{"compound": "3C-CSi", "space_group": "F-43m", "system": "point defect Fe_Si, 3C polytype, charge -1, spin 5/2, about Td symmetry, nucleus: Fe with 4 C at 2.00 to 2.01 Å, part of the defect and with the most spin", "method": "PBEsol on HSE06 geometries", "∫(ρ↑ − ρ↓) dV over the atom's Voronoi cell [electrons]": 3.403}
{"compound": "m-HfO2", "system": "Sc_Hf–N_O pair, charge -1, spin 1/2, on the O site with 4 Hf at a mean 2.20 Å, about C1 symmetry, nucleus: Hf with 6 O at 2.03 to 2.29 Å and 1 N at 2.13 Å, 2.13 Å from the atom with the most spin", "method": "PBEsol on HSE06 geometries", "remark": "this charge is never the stable one", "∫(ρ↑ − ρ↓) dV over the atom's Voronoi cell [electrons]": -0.003}